First-principles data

We ran HSE06 (partly with r²SCAN force constants) + T-matrix and Boltzmann transport on an interstitial Fe atom (Fe_i) in wurtzite AlN (space group P63mc) (1×10²⁰ defects per cm³ in the +3 charge state, 1 unpaired spin each, without phonon-carrier scattering, isotropic average) (remark: the same calculation in r2SCAN missed its lab check on dopants that give free carriers; the defect's scattering is probably a little low; leaves out scattering by the defect's spin or reorientation) and found that its lattice thermal conductivity at 300 K with a boundary scattering length of 20 nm is 25.4 W/(m K), its lattice thermal conductivity at 300 K with a boundary scattering length of 100 nm is 50.2 W/(m K) and its lattice thermal conductivity at 300 K with a boundary scattering length of 1000 nm is 89.3 W/(m K).
We ran r²SCAN + T-matrix and Boltzmann transport on substitutional Au on the Ga site (Au_Ga) in zinc-blende GaAs (space group F-43m) (neutral defect with 2 unpaired electrons) (remark: this method missed its lab check; leaves out scattering by the defect's spin or reorientation; rough, as its electronic state depends on the k-points; sensitive to a small gap between the defect's levels) and found that its lattice thermal conductivity at 300 K for a defect concentration of 1 × 10¹⁷ cm⁻³ is 42.2 W/(m K), its lattice thermal conductivity at 300 K for a defect concentration of 1 × 10¹⁸ cm⁻³ is 39.7 W/(m K), its lattice thermal conductivity at 300 K for a defect concentration of 1 × 10¹⁹ cm⁻³ is 31.3 W/(m K), its κL at 300 K with 1 × 10²⁰ defects/cm³ is 16.8 W/(m K) and its lattice thermal conductivity κL (300 K, 1e21 defects/cm³) is 5.47 W/(m K).
When substitutional Li on the Ga site (Li_Ga) in hexagonal GaN (neutral defect with 2 unpaired electrons, concentration 1 × 10²⁰ cm⁻³, directionally averaged) is calculated with PBEsol (partly with r²SCAN force constants) + T-matrix and Boltzmann transport (remark: the same calculation in r2SCAN missed its lab check; leaves out scattering by the defect's spin or reorientation; the change in the bonds probably reaches beyond the atoms calculated; from a small supercell, whose images affect the defect strongly; sensitive to a small gap between the defect's levels), the lattice thermal conductivity at 300 K with defect scattering from the mass difference only is 155 W/(m K) and the κL (300 K, defect IFC perturbation only) is 81.0 W/(m K).
When substitutional Ir on the Si site (Ir_Si) in β-Si3N4 (net charge +1 per defect, number density 1 x 10^20/cm^3, scattering by free charge carriers excluded) is calculated with r²SCAN + T-matrix and Boltzmann transport (remark: this method missed its lab check on dopants that give free carriers; the defect's scattering is probably a little low; this method makes the pure crystal's conductivity far too high), the lattice thermal conductivity perpendicular to the c axis at 300 K is 40.1 W/(m K) and the κL ∥ c at 300 K is 76.4 W/(m K).
When Cu on C's site in 3C-SiC (space group F-43m) (charge +2, 1 unpaired electron, no free-carrier scattering, 1e20 defects/cm³) is calculated with HSE06 (partly with r²SCAN force constants) + T-matrix and Boltzmann transport (remark: the same calculation in r2SCAN missed its lab check on dopants that give free carriers; leaves out scattering by the defect's spin or reorientation; may not be converged in the phonon mesh; rough, as its electronic state depends on the k-points), the lattice thermal conductivity at 300 K with defect scattering from the mass difference only is 264 W/(m K).
When Ca on C's site in C (space group Fd-3m) (neutral) is calculated with HSE06 (partly with r²SCAN force constants) + T-matrix and Boltzmann transport (remark: the same calculation in r2SCAN missed its lab check; rough, as its electronic state depends on the k-points), the lattice thermal conductivity at 300 K for a defect concentration of 1 × 10¹⁷ cm⁻³ is 2590 W/(m K), the lattice thermal conductivity at 300 K for a defect concentration of 1 × 10¹⁸ cm⁻³ is 2370 W/(m K), the lattice thermal conductivity at 300 K for a defect concentration of 1 × 10¹⁹ cm⁻³ is 1520 W/(m K) and the κL at 300 K with 1 × 10²⁰ defects/cm³ is 562 W/(m K).
We ran r²SCAN + T-matrix and Boltzmann transport on substitutional As on the N site (As_N) in hexagonal InN (defect charge q = 0, orientation-averaged) (remark: this method missed its lab check) and found that its lattice thermal conductivity at 300 K for a defect concentration of 1 × 10¹⁷ cm⁻³ is 117 W/(m K), its lattice thermal conductivity at 300 K for a defect concentration of 1 × 10¹⁸ cm⁻³ is 115 W/(m K), its lattice thermal conductivity at 300 K for a defect concentration of 1 × 10¹⁹ cm⁻³ is 98.8 W/(m K), its κL at 300 K with 1 × 10²⁰ defects/cm³ is 57.0 W/(m K) and its lattice thermal conductivity κL (300 K, 1e21 defects/cm³) is 21.5 W/(m K).
We ran PBEsol (partly with r²SCAN force constants) + T-matrix and Boltzmann transport on substitutional C on the Zn site (C_Zn) in zinc-blende ZnTe (neutral charge state) (remark: the same calculation in r2SCAN missed its lab check; from a small supercell, whose images affect the defect strongly) and found that its lattice thermal conductivity at 300 K for a defect concentration of 1 × 10¹⁷ cm⁻³ is 21.6 W/(m K), its lattice thermal conductivity at 300 K for a defect concentration of 1 × 10¹⁸ cm⁻³ is 21.3 W/(m K), its lattice thermal conductivity at 300 K for a defect concentration of 1 × 10¹⁹ cm⁻³ is 18.9 W/(m K), its κL at 300 K with 1 × 10²⁰ defects/cm³ is 11.0 W/(m K) and its lattice thermal conductivity κL (300 K, 1e21 defects/cm³) is 3.90 W/(m K).
When substitutional P on the Be site (P_Be) in bromellite (BeO) (charge state +1, free-carrier scattering neglected, defect concentration 1 × 10²⁰ cm⁻³, directionally averaged) is calculated with HSE06 (partly with r²SCAN force constants) + T-matrix and Boltzmann transport (remark: the same calculation in r2SCAN missed its lab check on dopants that give free carriers; from a small supercell, whose images affect the defect strongly), the lattice thermal conductivity at 300 K with defect scattering from the mass difference only is 236 W/(m K).
We ran HSE06 (partly with r²SCAN force constants) + T-matrix and Boltzmann transport on an interstitial C atom (C_i) in zinc-blende InP (net charge +2 per defect, number density 1 x 10^20/cm^3, scattering by free charge carriers excluded) (remark: the same calculation in r2SCAN missed its lab check on dopants that give free carriers; the defect's scattering is probably a little low; from a small supercell, whose images affect the defect strongly) and found that its κL (300 K, massless defect, IFC perturbation only) is 17.0 W/(m K).
We ran PBEsol (partly with r²SCAN force constants) + T-matrix and Boltzmann transport on substitutional Se on the O site (Se_O) in ZnInGaO4 (zinc indium gallium oxide) (space group R3m) (ordered structure, O site coordinated by 1 Ga and 3 Zn, neutral charge state, defect concentration 1×10²⁰ cm⁻³) (remark: the same calculation in r2SCAN missed its lab check; the real, disordered material conducts heat much less well) and found that its κL ∥ c at 300 K is 14.1 W/(m K).
When substitutional Ge on the As site (Ge_As) in cubic AlAs (charge state +1, 2 unpaired electrons, free-carrier scattering neglected, defect concentration 1 × 10²⁰ cm⁻³) is calculated with r²SCAN + T-matrix and Boltzmann transport (remark: this method missed its lab check on dopants that give free carriers; the defect's scattering is probably a little low; leaves out scattering by the defect's spin or reorientation; rough, as its electronic state depends on the k-points; sensitive to a small gap between the defect's levels), the lattice thermal conductivity at 300 K with a boundary scattering length of 20 nm is 6.59 W/(m K), the lattice thermal conductivity at 300 K with a boundary scattering length of 100 nm is 13.1 W/(m K) and the lattice thermal conductivity at 300 K with a boundary scattering length of 1000 nm is 22.7 W/(m K).
We ran r²SCAN + T-matrix and Boltzmann transport on Ga on Sn's site in rutile SnO2 (space group P42/mnm) (charge +1, no free-carrier scattering, 1e20 defects/cm³, averaged over directions) (remark: this method missed its lab check on dopants that give free carriers; the defect's scattering is probably a little low) and found that its κL (300 K, defect IFC perturbation only) is 30.2 W/(m K).
When Br on Si's site in diamond cubic Si (space group Fd-3m) (charge +2, 1 unpaired electron, no free-carrier scattering) is calculated with HSE06 (partly with r²SCAN force constants) + T-matrix and Boltzmann transport (remark: the same calculation in r2SCAN missed its lab check on dopants that give free carriers; leaves out scattering by the defect's spin or reorientation; from a small supercell, whose images affect the defect strongly; rough, as an atom is too loosely held to be harmonic), the lattice thermal conductivity at 300 K for a defect concentration of 1 × 10¹⁷ cm⁻³ is 172 W/(m K), the lattice thermal conductivity at 300 K for a defect concentration of 1 × 10¹⁸ cm⁻³ is 161 W/(m K), the lattice thermal conductivity at 300 K for a defect concentration of 1 × 10¹⁹ cm⁻³ is 122 W/(m K) and the κL at 300 K with 1 × 10²⁰ defects/cm³ is 58.5 W/(m K).
When substitutional Ba on the Zn site (Ba_Zn) in wurtzite ZnO (neutral, defect concentration 1 × 10²⁰ cm⁻³) is calculated with HSE06 (partly with r²SCAN force constants) + T-matrix and Boltzmann transport (remark: the same calculation in r2SCAN missed its lab check; may not be converged in the phonon mesh), the lattice thermal conductivity perpendicular to the c axis at 300 K is 27.4 W/(m K) and the κL ∥ c at 300 K is 29.7 W/(m K).
We ran r²SCAN + T-matrix and Boltzmann transport on substitutional W on the Al site (W_Al) in zinc-blende AlSb (charge state +1, 2 unpaired electrons, free-carrier scattering neglected, defect concentration 1 × 10²⁰ cm⁻³) (remark: this method missed its lab check on dopants that give free carriers; the defect's scattering is probably a little low; leaves out scattering by the defect's spin or reorientation) and found that its lattice thermal conductivity at 300 K with a boundary scattering length of 20 nm is 4.44 W/(m K), its lattice thermal conductivity at 300 K with a boundary scattering length of 100 nm is 8.93 W/(m K) and its lattice thermal conductivity at 300 K with a boundary scattering length of 1000 nm is 15.0 W/(m K).
When substitutional Ti on the Mg site (Ti_Mg) in MgO (magnesium oxide) (space group Fm-3m) (defect charge +1, spin moment 1 μB, phonon-electron scattering not included) is calculated with PBEsol (partly with r²SCAN force constants) + T-matrix and Boltzmann transport (remark: the same calculation in r2SCAN missed its lab check on dopants that give free carriers; the defect's scattering is probably a little low; leaves out scattering by the defect's spin or reorientation; sensitive to a small gap between the defect's levels), the lattice thermal conductivity at 300 K for a defect concentration of 1 × 10¹⁷ cm⁻³ is 54.2 W/(m K), the lattice thermal conductivity at 300 K for a defect concentration of 1 × 10¹⁸ cm⁻³ is 54.2 W/(m K), the lattice thermal conductivity at 300 K for a defect concentration of 1 × 10¹⁹ cm⁻³ is 53.4 W/(m K), the κL at 300 K with 1 × 10²⁰ defects/cm³ is 47.8 W/(m K) and the lattice thermal conductivity κL (300 K, 1e21 defects/cm³) is 29.9 W/(m K).
We ran HSE06 (partly with r²SCAN force constants) + T-matrix and Boltzmann transport on substitutional Pb on the Ga site (Pb_Ga) in β-Ga2O3 (octahedrally coordinated Ga site, q = +1, without phonon-carrier scattering, orientation-averaged) (remark: the same calculation in r2SCAN missed its lab check on dopants that give free carriers; the defect's scattering is probably a little low) and found that its lattice thermal conductivity at 300 K for a defect concentration of 1 × 10¹⁷ cm⁻³ is 16.2 W/(m K), its lattice thermal conductivity at 300 K for a defect concentration of 1 × 10¹⁸ cm⁻³ is 16.2 W/(m K), its lattice thermal conductivity at 300 K for a defect concentration of 1 × 10¹⁹ cm⁻³ is 15.6 W/(m K), its κL at 300 K with 1 × 10²⁰ defects/cm³ is 12.7 W/(m K) and its lattice thermal conductivity κL (300 K, 1e21 defects/cm³) is 7.14 W/(m K).
When Cd on Si's site in zinc-blende GeSi (space group F-43m) (ordered model, charge -2, no free-carrier scattering, 1e20 defects/cm³) is calculated with PBEsol (partly with r²SCAN force constants) + T-matrix and Boltzmann transport (remark: the same calculation in r2SCAN missed its lab check on dopants that give free carriers; the real, disordered material conducts heat much less well), the lattice thermal conductivity at 300 K with a boundary scattering length of 20 nm is 6.94 W/(m K), the lattice thermal conductivity at 300 K with a boundary scattering length of 100 nm is 13.4 W/(m K) and the lattice thermal conductivity at 300 K with a boundary scattering length of 1000 nm is 21.8 W/(m K).
When interstitial P in bixbyite In2O3 (space group Ia-3) (charge +5, no free-carrier scattering) is calculated with HSE06 (partly with r²SCAN force constants) + T-matrix and Boltzmann transport (remark: the same calculation in r2SCAN missed its lab check on dopants that give free carriers; the defect's scattering is probably a little low; rough, as it's largely extrapolated to long waves; rough, as an atom is too loosely held to be harmonic), the lattice thermal conductivity κL (300 K, 1e21 defects/cm³) is 2.20 W/(m K).
We ran r²SCAN + T-matrix and Boltzmann transport on I on Ge's site in diamond-cubic Ge (space group Fd-3m) (charge +1, no free-carrier scattering) (remark: this method missed its lab check on dopants that give free carriers; rough, as it's largely extrapolated to long waves; rough, as its electronic state depends on the k-points; sensitive to a small gap between the defect's levels) and found that its lattice thermal conductivity κL (300 K, 1e21 defects/cm³) is 8.87 W/(m K).
When an interstitial C atom (C_i) in zinc-blende GaP (space group F-43m) (net charge +1, 1 unpaired e⁻, 1E20 defects/cc, free-carrier scattering omitted) is calculated with r²SCAN + T-matrix and Boltzmann transport (remark: this method missed its lab check on dopants that give free carriers; the defect's scattering is probably a little low; leaves out scattering by the defect's spin or reorientation), the κL (300 K, massless defect, IFC perturbation only) is 36.3 W/(m K).
We ran r²SCAN + T-matrix and Boltzmann transport on Cr on B's site in zinc-blende BP (space group F-43m) (charge -1, no free-carrier scattering) (remark: this method missed its lab check on dopants that give free carriers) and found that its lattice thermal conductivity at 300 K for a defect concentration of 1 × 10¹⁷ cm⁻³ is 469 W/(m K), its lattice thermal conductivity at 300 K for a defect concentration of 1 × 10¹⁸ cm⁻³ is 442 W/(m K), its lattice thermal conductivity at 300 K for a defect concentration of 1 × 10¹⁹ cm⁻³ is 334 W/(m K), its κL at 300 K with 1 × 10²⁰ defects/cm³ is 169 W/(m K) and its lattice thermal conductivity κL (300 K, 1e21 defects/cm³) is 60.9 W/(m K).